First-principles data

1. LaRhSi2 (space group P21/m), (010) surface, 8.2 Å film: DFT (PBEsol) density of states within about 0.2 eV of the Fermi level 0.631 states/eV per atom